Computed values

## RaPbSO₆ in P312, trigonal
HISS+SOC results
lowest zone-centre optic mode frequency (negative when imaginary): 80.50 1/cm

## Ba4Y3LuO10 in Cm
r2SCAN results
formation energy from the elements: -3.4 eV per atom

## ordered W₀.₅Mo₀.₅Pt in Pmmm, orthorhombic
r2SCAN results
formation energy from the elements: -0.2 eV per atom

## cesium potassium copper fluoride (Cs₂KCuF₆) in Fm-3m, cubic, -0.8% biaxial strain in the (111) plane
MACE-MPA-0 (machine-learned potential) results
remark: without LO-TO splitting
highest phonon wavenumber at q = 0 (without LO–TO splitting): 451 1/cm